| compound | symmetry | theory | remark | formation energy per atom [eV/atom] |
|---|---|---|---|---|
| tetragonal HfCo4Al5 | P4/mmm, No. 123 | HSE06 | doubtful: it includes the strain energy of another functional's geometry | -0.44 |
| Nb2MnAu9 | P4/mmm | r²SCAN | doubtful | 0.06 |
| orthorhombic Mo2IrCu2Pt3 | Pmm2, No. 25 | r²SCAN | - | -0.13 |
| Ba3Sr2CaO6 | C2 | HSE06 | - | -2.69 |
| monoclinic Mg2GaAl2 | P2/m, No. 10 | LDA | - | -0.03 |
| cubic LiScRhSb | F-43m, No. 216 | r²SCAN | - | -0.95 |
| rhombohedral MgHg4S3Se2 | R3m, No. 160 | HSE06 | - | -0.52 |
| rhombohedral OsCl2F6 | R-3, No. 148 | r2SCAN+D3(BJ) | - | -1.44 |
| hexagonal PtPd3Ge2 | P-6m2, No. 187 | PBEsol | - | -0.43 |
| hexagonal V2SiP2S2 | P-6m2, No. 187 | LDA | - | -0.45 |
| orthorhombic CdHgSSe | Ima2, No. 46 | LDA | - | -0.42 |
| orthorhombic CdSr2PtO5 | Immm, No. 71 | LDA | - | -1.93 |